First-principles data

bixbyite indium sesquioxide (space group Ia-3), point defect Cu_In, charge +1, spin 3/2, on the In site with 6 O at a mean 2.18 Å, about C1 symmetry, nucleus: O with 1 Cu at 2.02 Å and 2 In at 2.26 to 2.37 Å, 2.02 Å from the atom with the most spin by hybrid DFT (HSE06) (remark: the ground state is unsure) → isotropic part of the ¹⁷O hyperfine tensor -27.7 MHz, ¹⁷O dipolar hyperfine coupling T (A∥ = a_iso + 2T) -35.6 MHz, C_Q(¹⁷O) -12.5 MHz, quadrupolar asymmetry parameter η_Q 0.32, Voronoi spin population of the atom 0.864 electrons, spin-up minus spin-down s occupation in the atom's PAW sphere 0.016 electrons
free-standing (010) slab of polar orthorhombic (Pca21) Hf0.5Zr0.5O2 with 4 cation layers, polar axis c, Hf and Zr in alternate planes, in-plane lattice relaxed, with areas as cut, bare by LDA on r²SCAN+rVV10 geometries (remark: not checked against measurements) → γ_surf (mean of both faces) 1.99 J/m², E_rel (reference: bulk monoclinic P21/c) 869.8 meV per cation, parent bulk phase energy with the monoclinic (P21/c) bulk set to zero 43.3 meV per cation, absolute vacuum-level difference between the two surfaces 0.00 eV
gaseous Al2(C5H10N)2H4 (C5H10N has SMILES C1CC[N-]CC1), from the crystal with space group P21/c, 2 formula units per primitive cell by rev-vdW-DF2 → net dipole moment 0.00 D, lowest ω_harm 11 1/cm, average Al–N bond length 1.974 angstrom
WSi2 (tungsten disilicide) (space group I4/mmm), C11b phase, pure shear stress on the (110) plane in the [1-11] direction by DFT (r2SCAN) → elastic strain energy per atom at a shear strain of 21% 316.7 meV per atom, elastic strain energy per atom at a shear strain of 24.5% 404.3 meV per atom, elastic strain energy per atom at a shear strain of 28% 491.4 meV per atom